r2SCAN run on KO2 (potassium dioxide) (Immm, No. 71) finished: site-resolved magnetic moment (O) = 0.32 Bohr magnetons
r2SCAN run on ThPtGa (P-62m) finished: thorium 6d occupation number per atom = 2.7, occupied Th 6d band centre relative to EF = -3.07 eV, thorium 5f occupation number per atom = 0.6, occupied Th 5f band centre relative to EF = -2.25 eV, platinum 5d occupation number per atom = 8.7, occupied Pt 5d band centre relative to EF = -4.12 eV